1. amorphous ternary oxide containing indium and gallium in a mole ratio of 1 to 5, Ga atom (bonded to 4 O at 1.83 to 1.89 Å), quenched sample no. 6, free of defects: LAK on r2SCAN geometries (remark: such values missed their lab check; a learned potential made the glass) quadrupole coupling C_Q of ⁷¹Ga -16.2 MHz
2. In-Ga-Zn oxide (amorphous, 1:4:1 metal atomic ratio), Ga atom (bonded to 5 O; 3.89 Å from the defect) at an O vacancy holding two H (charge 0; as two H on metals; the missing O was bonded to 1 In, 1 Ga and 2 Zn; nearest metals Zn at 1.9 Å, Zn at 2.0 Å, In at 2.2 Å, Ga at 2.3 Å and Ga at 3.6 Å): HSE06 on r2SCAN geometries (remark: such values missed their lab check; a learned potential made the glass; includes a lasting rearrangement of the glass) quadrupole coupling C_Q of ⁷¹Ga -16.1 MHz
3. amorphous ternary oxide containing indium and gallium in a mole ratio of 1 to 2, Ga atom (bonded to 4 O at 1.83 to 1.88 Å) (the higher in coupling of 2 such), quenched sample no. 3, free of defects: r2SCAN with semicore states (remark: such values missed their lab check; a learned potential made the glass) quadrupole coupling C_Q of ⁷¹Ga 7.3 MHz
4. amorphous ternary oxide containing gallium and zinc in a mole ratio of 2 to 1, Ga atom (bonded to 4 O at 1.81 to 1.96 Å) (the higher in coupling of 2 such), quenched sample no. 4, free of defects: r2SCAN with semicore states (remark: such values missed their lab check; a learned potential made the glass) quadrupole coupling C_Q of ⁷¹Ga 28.0 MHz